First-principles data

crystal & space group & case & functional & remark & result & observed \\
\hline
Sc2Zr3Zn2 & R3m & (11-20) surface, 11.9 Å film & HSE03 & - & work function 3.79 eV & - \\
SnPt$_{15}$Al$_8$ & Cm, monoclinic & - & HISS & - & density of states within about 0.4 eV of the Fermi level 0.207 states/eV per atom & - \\
Na$_2$CaMgBr$_6$ & R3, rhombohedral & - & GGA-PBEsol & - & volume 28.5 Å³/atom & - \\
SrY$_3$Zn$_4$ & P4/mmm, tetragonal & neutral Sr on the Y site (Sr$_{\mathrm{Y}}$) (site 1 of 3), vs. pure elements, 32 atoms/cell & HSE & doubtful: it includes the strain energy of another functional's geometry & formation energy 0.76 eV & - \\
Zr$_2$CrN$_3$ (010) & Immm, orthorhombic & 9.0 Å slab & r²SCAN & - & work function 2.37 eV & - \\
Mn$_2$SnS$_6$ & C2/m, monoclinic & - & PBEsol+SOC & - & net magnetic moment 0.67 μB/atom & - \\
Co$_5$IrPd$_6$ & Cm, monoclinic & dopants far apart & HSE & doubtful: the cells may be in different spin or electronic states, so their differences needn't come from the stated change & density of states within about 0.4 eV of the Fermi level 0.389 states/eV per atom; spin polarisation near the Fermi level -38.65 %; net spin moment of the cell 27.61 μB; largest spin moment on one atom 2.438 μB & - \\
AlNbCN & P3m1 & (11-20) surface, 9.7 Å film & r²SCAN & - & surface energy 1.57 J/m2 & - \\
Cu$_2$SiS$_3$ & Cmc2$_1$, orthorhombic & - & r²SCAN & - & volume 17.4 Å³/atom & - \\
ordered Ge$_{0.5}$Si$_{0.5}$O$_2$ (010) & Cmmm, orthorhombic & 12.3 Å slab & r2SCAN+D3(BJ)-ATM & - & computed band gap 3.18 eV & - \\
ordered Mg$_{0.125}$Zn$_{0.875}$Se$_{0.125}$Te$_{0.875}$ & Pmm2, orthorhombic & - & HSE & - & formation energy -0.70 eV/atom & - \\
Hf$_2$NbB$_6$ & P6/mmm, hexagonal & - & HSE & - & volume 9.5 Å³/atom & - \\
Ta$_2$SnSe$_4$ & Cm, monoclinic & neutral vacancy on the Se sublattice (V$_{\mathrm{Se}}$) (3-fold site), vs. pure elements, 35 atoms/cell & HSE & doubtful: it includes the strain energy of another functional's geometry & formation energy 2.33 eV & - \\
FrLuS$_2$ & - & (11$\bar{2}$0)-oriented slab, approximately 8 Å thick, indexed in the ordered unit cell, with K on the outermost Fr sites & HISS & - & ionization energy 5.44 eV & - \\
LiCN (lithium cyanide) & Pnma, orthorhombic & (110)-oriented surface, 10.1 Å slab & r²SCAN & - & ionization energy 7.62 eV & - \\
ordered GaAs$_{0.75}$Sb$_{0.25}$ & I$\bar{4}$2m, tetragonal & neutral vacancy on the Sb sublattice (V$_{\mathrm{Sb}}$), supercell size: 40 atoms & r2SCAN+D4 & - & computed widest gap near the Fermi level 0.583 eV; computed gap between filled and empty levels 0.000 eV & GaAs0.75Sb0.25 (alloy, F-43m): band gap = 1.08 eV (film, 300 K, photoemission) \\